According to r²SCAN, YPd2Sb (space group I4/mmm) has a magnetic moment of 0.00 Bohr magnetons per atom. According to r²SCAN, NaAg3Ru2(SO4)6 (space group C2/m) has a magnetic moment of 0.00 Bohr magnetons per atom. At the r2SCAN+U level, NiV2O6 (space group P2/m) (remark: the magnetic order is undecided) shows a magnetic moment of 0.22 Bohr magnetons per atom. According to r²SCAN, Hf6Sn3C4 (space group R3m) has a magnetic moment of 0.00 Bohr magnetons per atom.